First-principles data

* low-density a-InGaZnO4 model with ρ = 5.53 g·cm⁻³, O atom (bonded to 1 In, 1 Ga and 2 Zn; 3.42 Å from the defect) at an O vacancy (charge +2; the missing O was bonded to 1 Ga and 3 Zn; nearest metals Ga at 2.3 Å, Zn at 2.6 Å, Zn at 3.1 Å, Zn at 3.5 Å and Ga at 3.6 Å): r2SCAN (remark: not checked against measurements; a learned potential made the glass; without the cell's charged background, about 0.2 eV higher per unit of positive charge; with the core hole its sign may differ) initial-state contribution to the O 1s binding energy shift from the average over O atoms in the defect-free film 0.71 eV, initial-state contribution to the O 1s binding energy shift, referenced to the same atom with no defect present 0.39 eV